Computed values

r²SCAN+rVV10 run on cubic SrZrO3 (110)/MgO (100), coincidence cell 2 finished: ideal work of separation (W_sep) = 0.752 J/m², shortest interatomic distance across the interface = 2.05 Å, interface dipole Δ = 0.264 eV
r²SCAN+rVV10 with HSE06 band edges run on 1L-GaSe/1L-InSe (remark: this method failed a lab check: barrier for holes) finished: valence band offset (bottom layer relative to the top layer) = -0.131 eV